Simulation summary

Crystal; Space group; Case; Theory; Remark; Result
orthorhombic ZrSnTe4; #36; -; r²SCAN and r²SCAN+rVV10; -; highest polar longitudinal frequency 225 cm-1
hexagonal KMo3S3; #176; holes; r²SCAN + spin-orbit coupling; The undoped crystal's own electrons and holes change the coefficient by 10 μV/K or more up to 10²⁰ per cm³ at 300 K, up to 10²⁰ at 600 K and up to 10²⁰ at 900 K, and the second set's often at heavier doping and lower temperature too. Those values, of which some even have their sign reversed, hang on the overlap, and on giving electrons and holes the same relaxation time. r2SCAN can close a real gap. HSE06 gives these bands no gap; "Seebeck coefficient at 600 K (doping 1e+18 per cm³) -2 μV/K; Seebeck coefficient at 600 K (doping 1e+19 per cm³) -1 μV/K; Seebeck coefficient at 600 K (doping 1e+20 per cm³) 4 μV/K"